Simulation summary

compound; system; functional; remark; result
hexagonal 2H-MoTe₂ (P63/mmc) with Mo sites 2% occupied by V (2.6×10²⁰ dopants/cm³); layered bulk crystal, periodic neutral dopants, pristine r2SCAN+rVV10 cell, no SOC; LAK on r2SCAN+rVV10 geometries; the same calculation in HSE06 missed its lab check; "optical (conductivity) effective mass of holes in the c direction (undoped host, RBA, same carrier density) 1.71 m₀; optical effective mass perpendicular to the c axis of the undoped host in the rigid-band approximation at the same hole concentration 0.971 m₀"
I-substituted InGaZnO₄ (R3m, 2.78% of the O sublattice, 1.4×10²¹ cm⁻³); Ga, Zn in separate layers, ordered array of neutral dopants, site adjacent to 1 Ga and 3 Zn atoms, undoped-host r2SCAN cell, SOC off; HSE06 on r2SCAN geometries; this method missed its lab check; "conductivity effective mass along c (pristine host, rigid-band model, same electron density) 0.534 m₀; optical effective mass perpendicular to the c axis (undoped host, rigid bands, same electron concentration) 0.424 m₀"
Zn2SnO4 (P4122) with Si on 6.25% of the Zn sites (1.5×10²¹ cm⁻³); periodic array of neutral dopants, site beside 4 O, at the undoped r2SCAN lattice, site symmetry 2, no spin-orbit coupling; HSE06 on r2SCAN geometries; "this method missed its lab check; another form is close in energy, and other methods may prefer it"; "conductivity effective mass along c (pristine host, rigid-band model, same electron density) 0.556 m₀; optical effective mass perpendicular to the c axis (undoped host, rigid bands, same electron concentration) 0.573 m₀"
hexagonal 2H-MoS₂ (P63/mmc) with Mo sites 3.12% occupied by Nb (5.8×10²⁰ dopants/cm³); layered bulk crystal, periodic neutral dopants, pristine r2SCAN+rVV10 cell, no SOC; LAK on r2SCAN+rVV10 geometries; the same calculation in HSE06 missed its lab check; "optical (conductivity) effective mass of holes in the c direction (undoped host, RBA, same carrier density) 1.05 m₀; optical effective mass perpendicular to the c axis of the undoped host in the rigid-band approximation at the same hole concentration 0.759 m₀"
wurtzite CdSe (P63mc) with Br on 2.78% of the Se sites (4.9×10²⁰ cm⁻³); periodic array of neutral dopants, at the undoped r2SCAN+rVV10 lattice, no spin-orbit coupling; HSE06 on r2SCAN geometries; this method missed its lab check; "conductivity effective mass along c (pristine host, rigid-band model, same electron density) 0.294 m₀; optical effective mass perpendicular to the c axis (undoped host, rigid bands, same electron concentration) 0.326 m₀"
fluorine-doped rutile GeO₂ (P42/mnm), 2.08% O-site substitution, 1.5×10²¹ cm⁻³; periodic charge-neutral doping, pristine r2SCAN lattice constants, SOC not included; r2SCAN meta-GGA; the same calculation in HSE06 missed its lab check; "conductivity effective mass along c (pristine host, rigid-band model, same electron density) 0.430 m₀; optical effective mass perpendicular to the c axis (undoped host, rigid bands, same electron concentration) 0.530 m₀"